First-principles data

compound, space group, case, theory, result
cobalt monosilicide, "R-3m, rhombohedral", -, r²SCAN+SOC, calculated band gap 0.00 eV
Ag1 Mg1 Sn1, "I4/mmm, tetragonal", "B_i⁰, 30-atom supercell, referenced to the pure elements", SevenNet-0 (machine-learned potential), defect formation energy 1.46 eV
Co3 Mo1, "I4/mmm, tetragonal", "Co_Mo⁰, cell size N_atoms = 32", PBEsol+DMFT, largest lasting moment of a d shell in the paramagnet 0.798 μB; largest instantaneous moment of a d shell 1.769 μB
Mg1 Se1 Si1 Te3 Tl2, "Cm, monoclinic", -, PBEsol, mean electron mass 0.30 m_e